Calculated properties

When a substitutional Cu impurity at the Si site in sinoite (disilicon dinitride oxide) (total magnetization (μB): 1 for q = -2, 0 for q = -3) is calculated with HSE06 + one-dimensional multiphonon theory (remark: the repulsion is overstated; depends on where the coupling is taken; such values missed their lab check badly, and real capture can be far faster), the electron capture cross-section σn at 300 K via direct multiphonon emission, defect charge q = -2 before capture is 3.7e-21 cm², the electron capture cross-section σn at 150 K via direct multiphonon emission, defect charge q = -2 before capture is 5e-23 cm², the electron capture cross-section σn at 450 K via direct multiphonon emission, defect charge q = -2 before capture is 2.8e-20 cm², the electron capture coefficient Cn at 300 K by direct multiphonon capture, initial charge state -2 is 6.3e-14 cm³/s and the activation energy of the electron capture cross-section near 300 K, charge state -2 is 0.14 eV. We ran LAK on r²SCAN geometries on an In atom (bonded to 6 O; 2.77 Å from the defect) at interstitial H (charge -1; as a hydroxyl; nearest metals Ga at 2.5 Å, In at 2.7 Å, In at 2.8 Å, In at 3.0 Å and Ga at 3.0 Å) in amorphous oxide with a metal composition of In:Ga:Zn = 2:3:1 (remark: such values missed their lab check, which had only other elements; a learned potential made the glass; it may ionize in a larger cell; metals trap two of the electrons, and in HSE06 such forms are almost never as stable as charge +1) and found that its C_Q (e²qQ/h) of ¹¹⁵In is 271 MHz. We ran HSE06 on the H–vacancy complex (H_i–V_O) in monoclinic hafnium dioxide (space group P21/c, #14) (oxygen site having 3 hafnium neighbours, mean distance 2.08 Å, excess of spin-up over spin-down worth 1 μB at charge +2 and 0 μB at charge +1, charge +1 relaxed to a metastable form) (remark: one charge is never the lowest (negative U); the pair isn't bound at some charges) and found that its double donor level (2+/1+) above Ev is 3.99 eV and its double donor level (2+/1+) below Ec is 1.73 eV. When In migration by the interstitial mechanism in zinc-blende ZnS (space group F-43m) (path: the lowest for long-range travel, charge +1) is calculated with r²SCAN (remark: not checked against measurements), the migration energy barrier is 0.39 eV. We ran harmonic transition-state theory on optB88-vdW//rev-vdW-DF2 on the reaction Rh(acac)(cod)* → Rh(CH3C(O)CHC(CH2)O)(cod)* + H* on Rh(211) precovered with 7.9 NH per nm² (1.78 nm² cell, acac: acetylacetonate, cod: 1,5-cyclooctadiene) (remark: the same calculation in rev-vdW-DF2 missed its lab check on clean surfaces' barriers; may be too fast, as any rise to the separated fragments isn't counted) and found that its log10(k1/s⁻¹), forward step, T = 200 °C is 0.3, its log10(k1/s⁻¹), forward step, T = 300 °C is 2.4 and its log10(k1/s⁻¹), forward step, T = 400 °C is 3.8. We ran HSE06 ΔSCF on an added C atom (bonded to 4 C at 1.65 to 1.67 Å; 6.8 Å into the 4H-SiC from the interface) at C on Si's site (charge 0; 6.8 Å into the 4H-SiC from the interface) in a stack of nitrided SiO2 on 4H-SiC(11-20) (remark: atoms' shifts narrowly missed their lab check; one small model of the interface) and found that its EB(C 1s) − ⟨EB⟩(C 1s inside defect-free 4H-SiC) is 3.42 eV. We ran G0W0@ωB97X-D3(BJ)//ωB97X-D3(BJ) on gaseous SnCl3(NiPr2) (name: trichloro(diisopropylamido)tin) (remark: not checked against measurements) and found that its binding energy of occupied level 8, counted from the highest, with levels of like energy grouped is 12.6 eV, its binding energy of occupied level 9, counted from the highest, with levels of like energy grouped is 13.1 eV, its binding energy of occupied level 10, counted from the highest, with levels of like energy grouped is 13.4 eV, its binding energy of occupied level 11, counted from the highest, with levels of like energy grouped is 13.6 eV, its binding energy of occupied level 12, counted from the highest, with levels of like energy grouped is 13.9 eV and its binding energy of occupied level 13, counted from the highest, with levels of like energy grouped is 14.1 eV. We ran RPBE on r²SCAN geometries on vacancy-mediated migration of Nb in Ti2CN (space group I41/amd, #141) (ordered alloy, substitutional on the Ti site, paired with a Ti vacancy) (remark: not checked against measurements) and found that its binding energy of the solute–vacancy pair (positive values mean binding) is 0.20 eV. When an O atom (bonded to 3 Ga; 3.74 Å from the defect) at interstitial H (charge +1; as a hydroxyl; nearest metals Ga at 2.3 Å, Ga at 2.6 Å, Ga at 2.7 Å, Ga at 2.7 Å and Ga at 2.9 Å) in Ga2O3 with an amorphous structure is calculated with r²SCAN (remark: such values missed their lab check; a learned potential made the glass), the electric quadrupole coupling constant C_Q of the O-17 nucleus is 6.17 MHz and the quadrupolar asymmetry parameter ηQ is 0.31. We ran harmonic transition-state theory on RPBE//rev-vdW-DF2 on AlH3(N(CH3)3)(a) → AlH2(N(CH3)3)(a) + H(a) over Mo (110) at an Al precoverage of 14.3 per nm² (supercell area of 1.12 nm²) (remark: may be too fast, as any rise to the separated fragments isn't counted) and found that its log10(k1/s⁻¹), forward step, T = 200 °C is 10.6, its log10(k1/s⁻¹), forward step, T = 300 °C is 11.1, its log10(k1/s⁻¹), forward step, T = 400 °C is 11.5 and its log10 of the reaction probability per gas-surface collision at 300 °C is -0.2. We ran HSE06 on F on Se's site in free-standing monolayer GeSe (puckered) (remark: the same atoms are lower as another defect; such values missed their lab check) and found that its acceptor level (0/1-) above Ev is 0.88 eV, its acceptor level (0/1-) below Ec is 1.03 eV and its ε(0/-1) vs. vacuum is -4.23 eV. We ran r²SCAN on the vacancy–N complex (V_Y–N_O) in cubic yttrium(III) oxide (space group Ia-3, #206) (charge +4, C1 symmetry, local vibrational mode: the 5th highest of 6, mostly of atoms other than the defect's N) and found that its mode kinetic energy fraction on O at 1.27 Å from the defect's N is 0.39, its mode kinetic energy fraction on O at 1.26 Å from the defect's N is 0.29, its mode kinetic energy fraction on O at 1.24 Å from the defect's N is 0.24 and its fraction of the mode's kinetic energy localized on the defect's N atom is 0.07. When the Sc–Ca complex (Sc_Al–Ca_Al) in wurtzite aluminum nitride (charge +1, spin 1, about Cs symmetry, nucleus: Ca with 5 N at 2.18 to 2.75 Å, part of the defect, 2.22 Å from the atom with the most spin) is calculated with HSE06 (remark: the isotropic part lacks core polarization), the ⁴³Ca hyperfine tensor eigenvalue of smallest absolute value is -17.9 MHz, the principal ⁴³Ca hyperfine coupling of middle magnitude is -24.4 MHz and the largest-magnitude principal value of the ⁴³Ca hyperfine tensor is -32.0 MHz. When an In dangling bond (backed by two As and two O) with added OH near the interface of Al2O3 on In-terminated InAs(001) (1.0 Å from interface 1 into the InAs, whose upper (001) face is cation-terminated and abuts Al2O3) is calculated with HISS (remark: one site in one model; shallow levels aren't counted; a lower structure may be missing; the passivant also bonds to other atoms), the stable charge state for EF from EV to EC in InAs is 0.00 e. We ran PBE0-D3(BJ)/SMD//B3LYP-D4 on the aqueous cleavage of the Si-O bond of SiF3-OSi(OH)3 (a cluster model of SiO2) by acid hydrolysis with H3O⁺ (2 further explicit waters, etchant at 1 mol/L, an alternative to the lowest path found, associative path) (remark: this method missed its lab check; probably too high, as the hydronium must stay beside the bond) and found that its maximum Gibbs energy rise from the reactants or any minimum to a later transition state at 25 °C is 78.3 kJ mol⁻¹. When Ni on Ga's site at the perfect screw dislocation in GaAs (gallium(III) arsenide) (space group F-43m, #216) (Burgers vector 1/2⟨110⟩, line along ⟨110⟩, core structure: glide set, reconstructed with a double period, one defect per 16.0 Å of line) is calculated with r²SCAN (remark: this method missed its lab check in Si), the Eb to the dislocation (q = -1, Eb > 0 attractive) is 0.49 eV and the Eb to the dislocation (q = 0, Eb > 0 attractive) is 0.53 eV.